Simulation summary

crystal; space group; system; theory; remark; result
gas-phase dissociative electron attachment e⁻ + TiCl2(OEt) → TiCl2 + OEt⁻; -; -; r²SCAN-D4//ωB97X-D3(BJ); not checked against measurements; 0 K thermochemical threshold energy 3.07 eV
elementary step NH3* → NH2* + H* on CH2CHCH2-covered Mo(110) with 1.8 preadsorbed CH2CHCH2 per nm²; -; 1.12 nm² cell; r²SCAN+rVV10//rev-vdW-DF2; the same calculation in rev-vdW-DF2 missed its lab check on clean surfaces' barriers; "activation energy from the adsorbed reactant 0.67 eV; Ea,rev (from separately adsorbed products) 1.75 eV; ΔEa,app (covered − clean), with gas-phase reference states 0.05 eV"
monoclinic HfO2; P21/c; F on O's site next to interstitial H, charge +1, spin 1/2, on the O site with 3 Hf at a mean 2.08 Å, about C1 symmetry, nucleus: H with 1 O at 0.98 Å and 1 Hf at 2.34 Å, part of the defect, 2.34 Å from the atom with the most spin; DD-PBE0 on HSE06 geometries; this charge is never the stable one; "isotropic ¹H HFCC a_iso 6.18 MHz; electron–nuclear dipolar coupling A_dip of ¹H (A∥ = A_iso + 2A_dip) 2.08 MHz; ∫(ρ↑ − ρ↓) dV over the atom's Voronoi cell 0.011 electrons"
gaseous RhCp(NCMe)⁻; -; doublet, anion of: (acetonitrile)(cyclopentadienyl)rhodium; ωB97X-D3(BJ); -; "charge on the Rh atom from Hirshfeld population analysis (HPA) 0.12 e; Hirshfeld charge of the cyclopentadienyl ligand -0.60 e; Hirshfeld charge on the acetonitrile ligand -0.52 e; Hirshfeld atomic spin population of rhodium 1.31; Hirshfeld spin population on the Cp ligand 0.24; Hirshfeld spin population on the acetonitrile ligand -0.55"
additional Cl atom in a-TaN; -; in one cell, at the most stable site, with nearby atoms Ta 2.48, Ta 2.49, Ta 2.50, N 2.71, N 2.79, N 2.81, Ta 3.02 Å away; r²SCAN; "a most stable site has a host atom moved to another place, and a lower one may have been missed; a learned potential made the glass"; "chlorine vibrational wavenumber in the fixed host (lowest of three modes) 162 cm-1; second-highest of the three vibrational frequencies of Cl in the frozen host 317 cm-1; ν_max of the three Cl modes (host fixed) 349 cm-1"
InGaZnO4; P2/m, no. 10; substitutional Au on the Ga site, with its cations ordered, net spin 0 μB at charge 0 and 1 μB at charge -1; r²SCAN; such barriers missed their lab check, and real ones can be far lower; "height of the crossing point above the initial-state minimum in the configuration coordinate diagram, electron capture at q = 0 0.21 eV; classical hole capture barrier at charge -1 from the configuration coordinate diagram 0.21 eV"
initially bare anatase TiO2(101), after replacing 1.7 O per nm² by 2 Br each; -; removal of one surface atom as TiBr4(g), 1.16 nm² cell; rev-vdW-DF2//r²SCAN+rVV10; "not checked against measurements; an upper bound"; E_removal (easiest site found, any ligands from the surface) 5.97 eV
AlCpI adsorbed on Al-terminated Al3Ti(110); -; -; rev-vdW-DF2; this method missed its lab check; E_f (vs. Al(s), CH4(g), HI(g), H2(g)) 3.09 eV
the reaction cyclo[CH2CH2CHCHCH]* → CpH* + H* on Si-terminated hexagonal MoSi2(10-11); -; -; rev-vdW-DF2; this method missed its lab check; activation energy from the adsorbed reactant 0.98 eV
L12 TiIr3; -; r2SCAN structure; r²SCAN + spin-orbit coupling + Boltzmann transport with a constant mean free path; the same calculation in r2SCAN missed its lab check; "apparent carrier concentration from the magnitude of the mean Hall coefficient at 295 K 4.23 ×10²² cm⁻³; Hall mobility at 295 K divided by the mean free path in nm 1.71 cm²/(V s)"
Al(CH3CH(CH2)CH3)F adsorbed on Al-terminated γ-TiAl(110); -; -; RPBE//rev-vdW-DF2; the same calculation in rev-vdW-DF2 missed its lab check; E_f (vs. Al(s), CH4(g), HF(g), H2(g)) 1.04 eV
alpha-quartz SiO2; P3221, no. 154; interstitial Si, net spin 0 μB at charge +4 and 1 μB at charge +3, in a metastable form at charge +4; HSE; "one charge is never the lowest (negative U); an unsure charge correction; such values missed their lab check"; "relaxation energy in charge state +4, from the equilibrium geometry of charge state +3 3.04 eV; relaxation energy in charge state +3, from the equilibrium geometry of charge state +4 2.60 eV"